Simulation summary

crystal & symmetry & system & method & As binding energy (one added atom) [eV] & relaxation volume of one As interstitial [Å3] & difference in total cell magnetic moment (with minus without one interstitial As atom) [Bohr magnetons] \\
\hline
Zr$_{3}$C$_{2}$N & P$\bar{3}$m1, trigonal & point defect As$_\text{i}$ & r²SCAN & -8.88 & 21.8 & 0.00 \\
ordered Mg$_{0.5}$Hg$_{0.5}$Se$_{0.5}$S$_{0.5}$ & R3m, rhombohedral & point defect As$_\text{i}$ & r2SCAN+rVV10 & -2.46 & 17.0 & 1 \\